Calculated properties

[r2SCAN] C2S in C2/c: formation enthalpy = -3.28 eV per atom [observed: Ca2SiO4 (orthorhombic): formation enthalpy -2318 kJ/mol, or -3.432 eV/atom]
[PBEsol] CsPbSbBr6 in P312: formation enthalpy = -1.13 eV per atom
[r2SCAN+rVV10] Ca3Al2Te6 in R3: formation enthalpy = -1.04 eV per atom
[r2SCAN] CaZrPd2 in P4/mmm: formation enthalpy = -0.70 eV per atom
[MACE-MPA-0 (machine-learned potential)] MnFePtGa in F-43m: formation enthalpy = -0.30 eV per atom
[PBEsol] Hf3TiZn4 in Im-3m: formation enthalpy = -0.20 eV per atom
[r2SCAN] HfZrRh2As2 in R3m: formation enthalpy = -1.13 eV per atom
[r2SCAN+SOC] SrAgZnGa2 in I-4m2: formation enthalpy = -0.37 eV per atom
[PET-OMAD-S (machine-learned potential)] Au2Al3 in P-3m1: formation enthalpy = -0.35 eV per atom
[r2SCAN] KNa2ZnH5 in Immm: formation enthalpy = -0.18 eV per atom
[r2SCAN] LaScCu2 in Fm-3m: formation enthalpy = -0.11 eV per atom
[r2SCAN+D3(BJ)-ATM] MgLaLuSiO6 in R3 (remark: doubtful: it includes the strain energy of another functional's geometry): formation enthalpy = -3.43 eV per atom
[PBEsol] Ti2Cu5Pd in I4/mmm: formation enthalpy = 0.00 eV per atom
[r2SCAN] Sn2AsSe in R-3m: formation enthalpy = -0.19 eV per atom
[HSE06] MnPtBr6 in R-3: formation enthalpy = -0.67 eV per atom
[HSE06] Ni2CuIn3 in Cmmm (remark: doubtful: it includes the strain energy of another functional's geometry): formation enthalpy = -0.20 eV per atom
[optPBE-vdW] BeZn2Ge3As6 in C2: formation enthalpy = -0.15 eV per atom
[r2SCAN] Rb2Na2HgAs2 in R-3m: formation enthalpy = -0.49 eV per atom
[vdW-DF2] Sc2AgAl in P4/mmm: formation enthalpy = -0.37 eV per atom
[PBEsol] Y2LuCd3 in P-3m1: formation enthalpy = -0.35 eV per atom
[rMS-RPBEl] CsKTa2O6 in Fm-3m: formation enthalpy = -2.28 eV per atom
[PET-OMat-S (machine-learned potential)] V4AgAlC2 in P-6m2: formation enthalpy = -0.40 eV per atom
[BEEF-vdW] lanthana in R-3: formation enthalpy = -3.45 eV per atom [observed: La2O3 (hexagonal, P-3m1): formation enthalpy -3.718 eV/atom (298.15 K)]
[PBEsol] AgZnAsS4 in I-4: formation enthalpy = -0.26 eV per atom